Calculated properties

tetragonal manganese mononitride (MnN) (#87), (110) face, 15.8 Å thick layer; HSE06; work function: 5.6 eV
tetragonal intermetallic IrPt(100) surface (#129), 5.5 Å thick layer; r2SCAN; work function: 5.6 eV
tetragonal intermetallic Ti2MoAu(110) surface (#123), 11.3 Å thick layer; r2SCAN; work function: 4.3 eV
monoclinic intermetallic LaPdAuSn2(010) surface (#11), 9.2 Å thick layer; r²SCAN+D3(BJ)-ATM; work function: 4.1 eV
orthorhombic zirconium titanium nitride (ZrTi3N2) (#38), (010) face, 6.9 Å thick layer; r²SCAN+SOC; work function: 3.6 eV
L12 AuCu3(311) surface, 6.7 Å thick layer; LDA; work function: 4.7 eV
cubic niobium rhodium antimonide (NbRhSb) (#216), (110) face, 10.9 Å thick layer; r2SCAN; work function: 4.5 eV
orthorhombic SrCo2GeN(100) surface (#63), 5.8 Å thick layer; r²SCAN+rVV10; work function: 3.8 eV